Simulation summary

NbSi2C3 (R3, No. 146) was studied in DFT (PBE), where its density of states N(E) averaged over approximately E_F ± 0.4 eV equals 0.273 states/eV per atom. 1T'-MoTe2 was studied in PBE+D3(BJ), where its density of states N(E) averaged over approximately E_F ± 0.4 eV equals 0.365 states/eV per atom. A (11-20)-oriented surface of ordered Ga0.6Al0.4P0.2As0.8 (R3m, No. 160) (d_slab = 4.0 Å) was studied in DFT (PBE), where its mean NN distance equals 2.391 Å, its film thickness measured between the outermost atomic centers equals 2.566 Å and its minimum nearest-neighbour distance equals 2.307 Å. A (110)-oriented surface of HfTiCN (P4/mmm, No. 123) (d_slab = 8.9 Å) was studied in PET-MAD-S 1.6 (machine-learned potential), where its surface energy σ equals 1.52 J m⁻².